compound & symmetry & theory & CBM effective mass [m_e] \\
\hline
SnGe₂SeTe₂ & P3m1 & PW91 & 0.29 \\